Simulation summary

## the gas-phase abstraction Ni(Me-amd)2 + CH3 → Ni(CH3NC(CH2)NCH3)(Me-amd) + CH4, Me-amd: N,N'-dimethylacetamidinate
r2SCAN-D4//ωB97X-D3(BJ) results
remark: the same calculation in ωB97M-V missed its lab check on activation energies
ΔH‡ (298 K, doublet path, vs. separated reactants): 20.0 kJ/mol

## the gas-phase silylation Zr(N(CH3)2)4 + SiH4 → Zr(N(CH3)2)3(SiH3) + HN(CH3)2
r2SCAN-D4//ωB97X-D3(BJ) results
remark: not checked against measurements
enthalpy of activation at 298 K (singlet pathway, from separated reactants): 90.1 kJ/mol

## gas-phase OA reaction Ir(hfac)(CO)2 + CH4 ⟶ IrH(hfac)(CH3)(CO)2, hfac: hexafluoroacetylacetonate
r2SCAN-D4//ωB97X-D3(BJ) results
remark: the same calculation in ωB97M-V missed its lab check on activation energies
enthalpy of activation at 298 K (singlet pathway, from separated reactants): 142.7 kJ/mol

## the gas-phase abstraction Cu(iPr-amd) + O → Cu(CH3CH(CH2)NC(CH3)NCH(CH3)CH3) + OH, iPr-amd: N,N'-diisopropylacetamidinate
r2SCAN-D4//ωB97X-D3(BJ) results
remark: the same calculation in ωB97M-V missed its lab check on activation energies; the saddle lies below the separated products
activation enthalpy at 298 K relative to the separated reactants on the triplet surface: -275.5 kJ/mol

## gas-phase protolysis Rh(EtCp)(chd) + N2H4 → Rh(NH2NH)(chd) + EtCpH, EtCpH: 1-ethylcyclopentadiene, chd: 1,3-cyclohexadiene
PW6B95-D3(BJ)//ωB97X-D3(BJ) results
remark: the same calculation in ωB97M-V missed its lab check on activation energies
enthalpy of activation at 298 K (singlet pathway, from separated reactants): 162.4 kJ/mol

## exchange reaction MoF5(g) + SiH2I2(g) → MoF4I(g) + SiH2FI(g)
r2SCAN-D4//ωB97X-D3(BJ) results
remark: not checked against measurements
ΔH‡ (298 K, doublet path, vs. separated reactants): 5.3 kJ/mol

## abstraction reaction OH + Ir(Me-amd)(CO)2 → H2O + Ir(CH3NC(CH2)NCH3)(CO)2 (gas phase), Me-amd: N,N'-dimethylacetamidinate
r2SCAN-D4//ωB97X-D3(BJ) results
remark: the same calculation in ωB97M-V missed its lab check on activation energies
ΔH‡ (298 K, doublet path, vs. separated reactants): -48.7 kJ/mol

## the gas-phase insertion VCl4 + SiF2 → V(SiClF2)Cl3
r2SCAN-D4//ωB97X-D3(BJ) results
remark: the same calculation in ωB97M-V missed its lab check on activation energies
ΔH‡ (298 K, doublet path, vs. separated reactants): -6.1 kJ/mol

## exchange reaction SiHCl3(g) + BBr3(g) → SiHBrCl2(g) + BBr2Cl(g)
PBE0-D3(BJ)//ωB97X-D3(BJ) results
remark: not checked against measurements
enthalpy of activation at 298 K (singlet pathway, from separated reactants): 106.4 kJ/mol

## gas-phase protolysis TaH3Cp2 + HBr → TaH2Cp2Br + H2
PW6B95-D3(BJ)//ωB97X-D3(BJ) results
remark: the same calculation in ωB97M-V missed its lab check on activation energies
enthalpy of activation at 298 K (singlet pathway, from separated reactants): 40.0 kJ/mol

## gas-phase silylation Ti(N(CH3)2)2Cl2 + Si2H6 → Ti(N(CH3)2)2(SiH3)Cl + SiH3Cl
r2SCAN-D4//ωB97X-D3(BJ) results
remark: not checked against measurements
enthalpy of activation at 298 K (singlet pathway, from separated reactants): 162.7 kJ/mol

## the gas-phase protolysis NiCl2 + CH3C(O)OH → Ni(CH3C(O)O)Cl + HCl
ωB97M-V//ωB97X-D3(BJ) results
remark: this method missed its lab check on activation energies; the saddle lies below the separated products
activation enthalpy at 298 K relative to the separated reactants on the triplet surface: -35.9 kJ/mol

## the gas-phase ligand exchange SiH2Br2 + AlH3 → SiH3Br + AlH2Br
PW6B95-D3(BJ)//ωB97X-D3(BJ) results
remark: not checked against measurements
enthalpy of activation at 298 K (singlet pathway, from separated reactants): -12.2 kJ/mol

## reaction of SiH2Cl2 with CH3CH2OH to form SiHCl2OCH2CH3 and H2 in the gas phase
CCSD(T)//ωB97X-D3(BJ) results
remark: the same calculation in ωB97M-V missed its lab check on activation energies
enthalpy of activation at 298 K (singlet pathway, from separated reactants): 112.0 kJ/mol

## exchange reaction HfH2(CH3O)2(g) + SiH4(g) → HfH3(CH3O)(g) + SiH3OCH3(g)
ωB97M-V//ωB97X-D3(BJ) results
remark: not checked against measurements; the saddle lies below the separated products
enthalpy of activation at 298 K (singlet pathway, from separated reactants): 57.0 kJ/mol

## reaction of Sn(CH3)Cl3 with HCl to form SnCl4 and CH4 in the gas phase
CCSD(T)//ωB97X-D3(BJ) results
remark: the same calculation in ωB97M-V missed its lab check on activation energies; its basis overbinds saddles with such heavy atoms, so the barrier is probably too low
enthalpy of activation at 298 K (singlet pathway, from separated reactants): 152.3 kJ/mol

## gas-phase abstraction Ru(acac)2(CO)2 + CH3 → Ru(CH3C(O)CHC(CH2)O)(acac)(CO)2 + CH4, acac: acetylacetonate
r2SCAN-D4//ωB97X-D3(BJ) results
remark: the same calculation in ωB97M-V missed its lab check on activation energies
ΔH‡ (298 K, doublet path, vs. separated reactants): 19.6 kJ/mol

## reaction of BBr3 with CH3C(O)OH to form BBr2OC(CH3)(O) and HBr in the gas phase
PBE0-D3(BJ)//ωB97X-D3(BJ) results
remark: the same calculation in ωB97M-V missed its lab check on activation energies; the saddle lies below the separated products
enthalpy of activation at 298 K (singlet pathway, from separated reactants): -31.7 kJ/mol

## the gas-phase oxidative addition Rh(hfac)(CO)2 + CH4 → RhH(hfac)(CH3)(CO)2, hfac: hexafluoroacetylacetonate
PBE0-D3(BJ)//ωB97X-D3(BJ) results
remark: the same calculation in ωB97M-V missed its lab check on activation energies
enthalpy of activation at 298 K (singlet pathway, from separated reactants): 155.9 kJ/mol

## gas-phase protolysis Ni(CH2CHCH2)Cp + (CH3)2NNH2 → Ni(CH3N(CH3)NH)Cp + CH3CHCH2
ωB97M-V//ωB97X-D3(BJ) results
remark: this method missed its lab check on activation energies
enthalpy of activation at 298 K (singlet pathway, from separated reactants): 74.6 kJ/mol

## the gas-phase ligand exchange WH(O)Cl3 + SiH4 → WH2(O)Cl2 + SiH3Cl
PW6B95-D3(BJ)//ωB97X-D3(BJ) (ωB97X-V for some structures) results
remark: not checked against measurements; part of the path wasn't followed, so the barrier may be higher
enthalpy of activation at 298 K (singlet pathway, from separated reactants): 62.6 kJ/mol

## gas-phase ligand exchange Pt(MeCp)(CH3)3 + SiH(CH3)3 → PtH(MeCp)(CH3)2 + Si(CH3)4
PBE0-D3(BJ)//ωB97X-D3(BJ) results
remark: not checked against measurements; part of the path wasn't followed, so the barrier may be higher; a far lower saddle may exist
enthalpy of activation at 298 K (singlet pathway, from separated reactants): 161.7 kJ/mol

## ligand-exchange channel of the gas-phase VCl4 + SiH3N(CH3)2 reaction leading to V(N(CH3)2)Cl3 + SiH3Cl
r2SCAN-D4//ωB97X-D3(BJ) results
remark: not checked against measurements
ΔH‡ (298 K, doublet path, vs. separated reactants): 22.0 kJ/mol

## reaction of SiF3NH2 with NH3 to form SiF2(NH2)2 and HF in the gas phase
PBE0-D3(BJ)//ωB97X-D3(BJ) results
remark: the same calculation in ωB97M-V missed its lab check on activation energies
enthalpy of activation at 298 K (singlet pathway, from separated reactants): 74.3 kJ/mol